First-principles data

Formula	Space group	Theory	Remark	Result
strontium tungstate	No. 125	r2SCAN with HSE06 band edges	-	p-type limit of EF − EV 1.12 eV
HfScCuS4	No. 74	r2SCAN with HSE06 band edges	-	p-type limit of EF − EV 0.36 eV; n-type pinning energy below the conduction band minimum -0.41 eV
Al2GaCu3Se6	No. 5	r2SCAN with HSE06 band edges	-	p-type limit of EF − EV -0.23 eV; n-type pinning energy below the conduction band minimum 0.86 eV
ZnMgTe2	No. 115	r2SCAN+rVV10 with HSE06 band edges	-	p-type limit of EF − EV -0.06 eV; n-type pinning energy below the conduction band minimum 0.25 eV
CuCaAs	No. 194	r2SCAN with HSE06 band edges	-	p-type limit of EF − EV -2.40 eV; n-type pinning energy below the conduction band minimum 0.51 eV
BaCO3	Pmmn	r2SCAN with HSE06 band edges	only lower bounds	p-type limit of EF − EV 0.88 eV; n-type pinning energy below the conduction band minimum 1.74 eV
lanthanum diselenide	No. 14	r2SCAN+rVV10 with HSE06 band edges	-	p-type limit of EF − EV -0.79 eV
silver tetrachloroaurate	No. 15	r2SCAN+rVV10 with HSE06 band edges	-	p-type limit of EF − EV -0.33 eV; n-type pinning energy below the conduction band minimum 0.10 eV
HfBaSi3O9	No. 188	r2SCAN with HSE06 band edges	-	p-type limit of EF − EV 1.22 eV; n-type pinning energy below the conduction band minimum 0.63 eV
AlInCu2S4	No. 121	r2SCAN with HSE06 band edges	-	p-type limit of EF − EV -0.20 eV; n-type pinning energy below the conduction band minimum 0.24 eV
TaLaBa2O6	No. 12	r2SCAN with HSE06 band edges	-	p-type limit of EF − EV 1.52 eV; n-type pinning energy below the conduction band minimum 0.26 eV
GaIn3P4	No. 215	r2SCAN with HSE06 band edges	-	p-type limit of EF − EV -0.40 eV; n-type pinning energy below the conduction band minimum -0.63 eV
CuAg2AsO4	No. 1	r2SCAN with HSE06 band edges	only lower bounds	p-type limit of EF − EV -0.28 eV; n-type pinning energy below the conduction band minimum 0.04 eV
Na8GeAs4	No. 227	r2SCAN with HSE06 band edges	-	p-type limit of EF − EV -0.01 eV; n-type pinning energy below the conduction band minimum -0.78 eV
SnZnBaS4	No. 43	r2SCAN+rVV10 with HSE06 band edges	-	p-type limit of EF − EV 0.81 eV; n-type pinning energy below the conduction band minimum 0.64 eV
Cu2AgSbS4	No. 121	r2SCAN with HSE06 band edges	only lower bounds	p-type limit of EF − EV -0.71 eV; n-type pinning energy below the conduction band minimum 0.02 eV
Pt3Rb2S4	No. 69	r2SCAN+rVV10 with HSE06 band edges	-	p-type limit of EF − EV -0.58 eV; n-type pinning energy below the conduction band minimum 0.54 eV
UCaBa2O6	No. 12	r2SCAN with HSE06 band edges	only lower bounds	p-type limit of EF − EV 1.04 eV; n-type pinning energy below the conduction band minimum -0.49 eV
Bi2Si3O9	No. 176	r2SCAN with HSE06 band edges	-	p-type limit of EF − EV 0.70 eV; n-type pinning energy below the conduction band minimum 0.76 eV
RhPSe	No. 198	r2SCAN with HSE06 band edges	-	p-type limit of EF − EV 0.27 eV; n-type pinning energy below the conduction band minimum 0.04 eV
rhombohedral dysprosium oxyfluoride	-	r2SCAN with HSE06 band edges	-	p-type limit of EF − EV 1.74 eV; n-type pinning energy below the conduction band minimum 1.01 eV
Na2RbBO3	No. 59	r2SCAN with HSE06 band edges	only lower bounds	p-type limit of EF − EV -0.43 eV; n-type pinning energy below the conduction band minimum 0.71 eV
barium ditelluride	No. 140	r2SCAN+rVV10 with HSE06 band edges	-	p-type limit of EF − EV -1.15 eV; n-type pinning energy below the conduction band minimum 0.28 eV
Sb2TeSe2	No. 160	r2SCAN+rVV10 with HSE06 band edges	-	p-type limit of EF − EV -0.25 eV; n-type pinning energy below the conduction band minimum 0.24 eV
AgIrS2O8	No. 12	r2SCAN with HSE06 band edges	only lower bounds	p-type limit of EF − EV -0.58 eV
AlInSb2	No. 160	r2SCAN+rVV10 with HSE06 band edges	-	p-type limit of EF − EV -0.67 eV; n-type pinning energy below the conduction band minimum -0.10 eV
CdCu2GeTeS3	No. 8	r2SCAN with HSE06 band edges	-	p-type limit of EF − EV 0.13 eV; n-type pinning energy below the conduction band minimum 0.45 eV
Cd4Te3Se	No. 160	r2SCAN+rVV10 with HSE06 band edges	-	p-type limit of EF − EV -0.28 eV; n-type pinning energy below the conduction band minimum -0.59 eV
cubic barium fluoride	-	r2SCAN with HSE06 band edges	only lower bounds	p-type limit of EF − EV 0.18 eV; n-type pinning energy below the conduction band minimum 0.33 eV
In2AgAsS2	No. 119	r2SCAN+rVV10 with HSE06 band edges	-	p-type limit of EF − EV 0.51 eV; n-type pinning energy below the conduction band minimum -0.57 eV
MgSr2H6	No. 164	r2SCAN with HSE06 band edges	-	p-type limit of EF − EV 2.08 eV; n-type pinning energy below the conduction band minimum 0.55 eV
In4HgP4S	No. 160	r2SCAN+rVV10 with HSE06 band edges	-	p-type limit of EF − EV 1.13 eV; n-type pinning energy below the conduction band minimum 0.04 eV